Computed values

At the transition-state theory on HSE06-D3(BJ)//r2SCAN+rVV10 with a CCSD(T) cluster correction level, the etch step (*O)3SiF + H(g) → (*O)2SiF• + *OH (H• breaking the Si-O back bond, from the O side) on SiO2(101) (α-cristobalite, 4.9 F/nm²) (periodic slab with a lateral area of 1.63 nm²) (remark: this method missed its lab check on barriers; a lower path may exist; semilocal DFT tends to lower or remove radicals' barriers) shows a log10 of the reaction rate per free site in s⁻¹ from the gas phase at 1 Torr and 25 °C of -29.4, a log10 of the reaction rate per free site in s⁻¹ from the gas phase at 1 Torr and 250 °C of -14.5 and a log10 of the reaction rate per free site in s⁻¹ from the gas phase at 1 Torr and 600 °C of -6.6.